F on the O sublattice in amorphous HfO2/amorphous SiO2 between TiN(001) electrodes with 1.7 excess O per square nanometre, 7.5 Å from the electrode's outer plane at interface 1 (with the amorphous HfO2), in the amorphous HfO2, at a site bonded to 3 Hf, 8.6×10¹³ per cm² by LAK (remark: one site in one model) → charge state of the defect when the electrode sets the Fermi level 1 e, number of electrons transferred from the defect to the electrode (Bader) 0.44, charge state of the F atom by Bader charge partitioning -0.82 e
H substituting for O in a stack of amorphous HfO2 sandwiched between TiN(001) electrodes, interface #1, 8.3 Å from the electrode's outermost atomic layer, in amorphous HfO2, CN = 3 (Hf), 8.6×10¹³/cm² by HSE06 (remark: one site in one model) → charge state of the defect when the electrode sets the Fermi level 1 e, number of electrons transferred from the defect to the electrode (Bader) 0.44, shortest bond distance from the H atom, to a neighboring Hf 2.000 Å, charge state of the H atom by Bader charge partitioning -0.58 e